1. VO<sub>2</sub>, (100) surface slab, around 11 Å in thickness: PBEsol mean density of states in a window of roughly ±0.2 eV centred on E<sub>F</sub> 0.470 states/eV per atom, DOS spin polarization near E<sub>F</sub> 83.19 %, largest single-site spin moment (m<sub>max</sub>) 1.263 μ_B
2. Si<sub>3</sub>C<sub>2</sub>Ge (I-4m2), (1 0 0) surface plane, thickness t = 6.5 Å: PBEsol mean density of states in a window of roughly ±0.2 eV centred on E<sub>F</sub> 0.205 states/eV per atom
3. NiSi (Pmmn), (110) surface, 8.8 Å film: LDA mean density of states in a window of roughly ±0.2 eV centred on E<sub>F</sub> 0.235 states/eV per atom
4. IrCuAl<sub>2</sub> (Cmme), (1 1 0) surface plane, thickness t = 8.7 Å: r2SCAN+SOC mean density of states in a window of roughly ±0.2 eV centred on E<sub>F</sub> 0.364 states/eV per atom
5. Ni<sub>2</sub>AsBi (P-6m2), (11-20) surface plane, thickness t = 5.7 Å: r²SCAN mean density of states in a window of roughly ±0.2 eV centred on E<sub>F</sub> 0.694 states/eV per atom
6. PdPtSbI (P3m1), (11-20) surface plane, thickness t = 6.3 Å: PBEsol (remark: doubtful) mean density of states in a window of roughly ±0.2 eV centred on E<sub>F</sub> 0.216 states/eV per atom
7. W<sub>3</sub>Mo<sub>2</sub> (C2/m), (1 0 0) surface plane, thickness t = 19.5 Å: PBEsol mean density of states in a window of roughly ±0.2 eV centred on E<sub>F</sub> 0.688 states/eV per atom
8. CoPd (Pmmn), (1 0 0) surface plane, thickness t = 7.9 Å: optB88-vdW mean density of states in a window of roughly ±0.2 eV centred on E<sub>F</sub> 1.102 states/eV per atom, DOS spin polarization near E<sub>F</sub> -74.96 %, largest single-site spin moment (m<sub>max</sub>) 2.033 μ_B
9. AgIn (P-6m2): PBE mean density of states in a window of roughly ±0.2 eV centred on E<sub>F</sub> 0.310 states/eV per atom, mean Fermi speed 11.09 10⁵ m/s
10. InP, (001) film, about 14 Å thick: PBE mean density of states in a window of roughly ±0.2 eV centred on E<sub>F</sub> 0.565 states/eV per atom
11. In<sub>2</sub>TeSe, (110) surface slab, ~9 Å thick ({100} of the parent cubic lattice), outermost In replaced by Sc: PBE (remark: doubtful: the k-mesh, or the interpolation on it, may be too coarse) mean density of states in a window of roughly ±0.2 eV centred on E<sub>F</sub> 0.594 states/eV per atom
12. SnNb<sub>2</sub>S<sub>6</sub> (C2/m), isolated sheet, layer count 1: LDA mean density of states in a window of roughly ±0.2 eV centred on E<sub>F</sub> 0.257 states/eV per atom
13. B2 RhAl (Pm-3m), (1 1 0) surface plane, thickness t = 8.5 Å: PBEsol mean density of states in a window of roughly ±0.2 eV centred on E<sub>F</sub> 0.417 states/eV per atom
14. Ti<sub>2</sub>CN (C2/m): PBEsol mean density of states in a window of roughly ±0.2 eV centred on E<sub>F</sub> 0.319 states/eV per atom
15. ZnO, (10-10) surface slab, thickness of about 8 Å, with substitution of the outermost O by Te: PBEsol (remark: doubtful) mean density of states in a window of roughly ±0.2 eV centred on E<sub>F</sub> 0.166 states/eV per atom
16. CdSnPAs (R3m): optB88-vdW mean density of states in a window of roughly ±0.2 eV centred on E<sub>F</sub> 0.256 states/eV per atom, mean Fermi speed 3.515 10⁵ m/s
17. VAsBr (P3m1), isolated sheet, 2 layers thick: LDA mean density of states in a window of roughly ±0.2 eV centred on E<sub>F</sub> 1.008 states/eV per atom, DOS spin polarization near E<sub>F</sub> 2.33 %, largest single-site spin moment (m<sub>max</sub>) 0.117 μ_B
18. C54 TiSi2 (Fddd), (001) surface, 6.4 Å film: LDA mean density of states in a window of roughly ±0.2 eV centred on E<sub>F</sub> 0.878 states/eV per atom
19. CoCu (P-6m2), (11-20) surface plane, thickness t = 12.3 Å: RPBE mean density of states in a window of roughly ±0.2 eV centred on E<sub>F</sub> 0.998 states/eV per atom, DOS spin polarization near E<sub>F</sub> -64.96 %, largest single-site spin moment (m<sub>max</sub>) 1.825 μ_B
20. CaFe2PAs (I4mm), (100) surface, 5.9 Å film: PBE (remark: doubtful) mean density of states in a window of roughly ±0.2 eV centred on E<sub>F</sub> 0.976 states/eV per atom
21. ZrGa3, (100) film, about 10 Å thick: PBE mean density of states in a window of roughly ±0.2 eV centred on E<sub>F</sub> 0.596 states/eV per atom
22. TiAlAs (Fdd2): r2SCAN+rVV10 mean density of states in a window of roughly ±0.2 eV centred on E<sub>F</sub> 0.323 states/eV per atom
23. TiVCN (P4/mmm), (1 1 0) surface plane, thickness t = 8.3 Å: r²SCAN mean density of states in a window of roughly ±0.2 eV centred on E<sub>F</sub> 0.587 states/eV per atom
24. RhCoAl<sub>2</sub> (P4/mmm), (1 1 0) surface plane, thickness t = 4.2 Å: PBE mean density of states in a window of roughly ±0.2 eV centred on E<sub>F</sub> 0.980 states/eV per atom, DOS spin polarization near E<sub>F</sub> -41.87 %, largest single-site spin moment (m<sub>max</sub>) 0.893 μ_B